1. TiTe2, ultrathin sheet: GGA-PBEsol work function Φ 4.85 eV
2. ReWSe4, ultrathin sheet, on the lattice of WReS4: r2SCAN meta-GGA work function Φ 4.19 eV
3. ReSSe, ultrathin sheet: r2SCAN meta-GGA (remark: doubtful) work function Φ 4.13 eV
4. Nb2CO2, ultrathin sheet, +1% biaxial strain in its plane: GGA-PBEsol work function Φ 5.69 eV
5. LaBr2, ultrathin sheet, +1% biaxial strain in its plane: GGA-PBE work function Φ 3.96 eV
6. TiSSe, ultrathin sheet, +2.4% uniaxial strain in its plane, at right angles to a shortest lattice vector, other dimensions held: LDA+SOC work function Φ 5.72 eV
7. ordered Hf0.5Ti0.5Se1.5Te0.5, ultrathin sheet, on the lattice of HfZrSe3Te: GGA-PBEsol (remark: doubtful) work function Φ 5.13 eV
8. Sn2VSe6, sheet, +3% biaxial strain in its plane: r2SCAN meta-GGA work function Φ 6.09 eV
9. GaSb, ultrathin sheet: r2SCAN meta-GGA (remark: doubtful) work function Φ 5.19 eV
10. NiO, sheet: HSE03 (remark: doubtful: this k-mesh is coarse for a metal) work function Φ 5.07 eV
11. TaWS2Se2, sheet, +1.6% uniaxial strain in its plane, at right angles to a shortest lattice vector, other dimensions held: GGA-PBEsol (remark: doubtful) work function Φ 5.62 eV
12. VSnS4, sheet: GGA-PBEsol work function Φ 5.92 eV
13. AuP, ultrathin sheet: r2SCAN meta-GGA work function Φ 4.76 eV
14. V2CO2, ultrathin sheet: GGA-PBE work function Φ 6.72 eV
15. ordered Hf0.5Ti0.5SeTe, ultrathin sheet, +2.4% uniaxial strain in its plane, at right angles to a shortest lattice vector: SCAN work function Φ 5.11 eV
16. TiSe2, ultrathin sheet, on the lattice of GeSe2: GGA-PBEsol work function Φ 5.41 eV
17. MoSSe, ultrathin sheet: r2SCAN meta-GGA (remark: doubtful) work function Φ 5.22 eV
18. SnSeTe, ultrathin sheet: GGA-PBEsol (remark: doubtful) work function Φ 5.41 eV
19. C, ultrathin sheet: PW91 work function Φ 4.49 eV
20. HfSnSe2Te2, sheet, on the lattice of HfTiSe2Te2: HSE03 (remark: doubtful: this k-mesh is coarse for a metal) work function Φ 5.20 eV
21. ZnSc2S4, sheet, on the lattice of ZnIn2S4: PBE+D3(BJ) (remark: doubtful) work function Φ 6.71 eV
22. ordered LiGaS1.5Te0.5, ultrathin sheet, on the lattice of In2Ga2S3Te: HSE06 hybrid DFT (remark: doubtful: the step to a band edge, which was taken from another method's bands, may not hold here) work function Φ 4.80 eV
23. TaWS4, ultrathin sheet: vdW-DF-cx work function Φ 5.93 eV
24. SnTiS4, ultrathin sheet: rev-vdW-DF2 (remark: doubtful) work function Φ 6.44 eV